Calculated properties

formula & case & functional & remark & segregation energy from the same sort of site in bulk NiSi (negative if bound) at the most stable site [eV] \\
\hline
Mn on the Si site at the (011) twin boundary in MnP-type NiSi & 1.51 solute atoms per nm² & r2SCAN & not checked against measurements; the solute's site lies off the boundary plane & 0.13 \\